First-principles data

CaAuAs (P-6m2), +3% uniaxial strain along [1-100]
functional: DFT-r2SCAN
remark: without LO-TO splitting
highest zone-center phonon: 182 cm-1

orthorhombic Si$_{2}$Ge$_{3}$C (Imm2), +1% biaxial strain parallel to (001)
functional: DFT-HSE06
remark: without LO-TO splitting
highest zone-center phonon: 663 cm-1

Al2B4N3P3 (C222), -1.5% uniaxial strain along [100]
functional: DFT-PBEsol
remark: without LO-TO splitting
highest zone-center phonon: 896 cm-1

hcp palladium (P6$_{3}$/mmc)
functional: EAM (force field)
remark: without LO-TO splitting
highest zone-center phonon: 205 cm-1